crystal  space group  system  method  remark  isotropic ⁶⁹Ga hyperfine coupling a [MHz]  axial ⁶⁹Ga hyperfine coupling b (A∥ = a + 2b) [MHz]
wurtzite GaN  P63mc  vacancy of N, charge 0, spin 1/2, about Cs symmetry, nucleus: Ga with 3 N at 1.94 to 2.00 Å, 2.96 Å from the atom with the most spin  r2SCAN on HSE06 geometries  the isotropic part lacks core polarization; in a test radical the isotropic part was over 25% off the all-electron value  700  28.9